Simulation summary

Calculations on the Al₃Ru₆TaTi₂(101̄0) surface [P3̄m1, No. 164] (7.4 Å thick layer) with r2SCAN+SOC (remark: doubtful: it includes the strain energy of another functional's geometry) yield a surface energy σ of 2.9 J/m^2.
With r2SCAN+SOC, we obtain for ordered Ta₀.₅Nb₀.₅As₀.₁₂₅P₀.₈₇₅ [Cm, No. 8] a DOS near EF (about ±0.4 eV) of 0.184 states/eV per atom.
Calculations on the Ag₂CaLi₂P₂(112̄0) surface [R3̄m, No. 166] (10.6 Å thick layer) with r2SCAN meta-GGA yield an ionisation energy of 4.3 eV.
Calculations on Bi₂SnIn₂Ca [Pmc2₁, No. 26] with HSE06 hybrid DFT yield a theoretical electronic band gap of 0.0 eV.
With DFT (PBEsol), we obtain for a substitutional Ge impurity at the Si site (site 4 of 5) in Ni₄RuSi₁₀ [R3̄m, No. 166] (10% Ge substitution) a DOS near EF (about ±0.4 eV) of 0.286 states/eV per atom.
Calculations on a substitutional Bi impurity at the Se site in WSeTe [Pmmn, No. 59] (1 in every 8 substituted) with r2SCAN+rVV10 yield a substitution energy E_sub of 2.4 eV.
With HSE06 hybrid DFT, we obtain for neutral Pd on the Pt site in Al₄Pd₃PtCa₂ [P4̄m2, No. 115] (40 atoms/cell) a DOS near EF (about ±0.4 eV) of 0.384 states/eV per atom.
Calculations on the AlAuNb(112̄0) surface [P6₃/mmc, No. 194] (4.4 Å thick layer) with DFT (PBEsol) yield a work function of 4.8 eV.
With r2SCAN+D3(BJ), we obtain for an isolated sheet of rhenium ditelluride [P1̄, No. 2] (2 ML) an energy of cleavage of 0.4 J/m^2.
Calculations on the In₃ZnAg₃(0001) surface [P6₃/mmc, No. 194] (11.1 Å thick layer) with HSE06 hybrid DFT (remark: doubtful: it includes the strain energy of another functional's geometry) yield a surface energy σ of 0.7 J/m^2.
Calculations on the (101) surface of RhCu [I41/amd] (9.9 Å film) with mBEEF yield a DOS near EF (about ±0.2 eV) of 1.195 states/eV per atom.
With r2SCAN meta-GGA, we obtain for neutral Mg on the Rh site (site 4 of 4) in Rh₈LaMg₃ [Cm, No. 8] (36 atoms/cell) (remark: doubtful: the result may have an error that comes from the set-up or the analysis) an average nearest-neighbor outward relaxation at the defect site of 0.045 Å.
With HSE06 hybrid DFT, we obtain for Bi substituting for Pb (site 3 of 5) in Pb5SnS2Te4 [Pm] (1 in 10) (remark: doubtful: it includes the strain energy of another functional's geometry) a substitution energy E_sub of 1.2 eV.
Calculations on AlRhIrCa₂ [Imm2, No. 44] with DFT (PBEsol) yield a Debye temperature from elastic constants of 301.1 K.
Calculations on a substitutional Sr impurity at the Rb site (site 1 of 2) in rubidium chloride [R3m, No. 160] (1 in every 14 substituted) with r2SCAN+D4 (remark: doubtful) yield a total spin moment per cell of 0.000 μB and a largest atomic spin magnetic moment of 0.000 μB.
Calculations on Pb₆SeS₅ [P6̄2m, No. 189] with r2SCAN meta-GGA yield an enthalpy of formation of -0.6 eV per atom.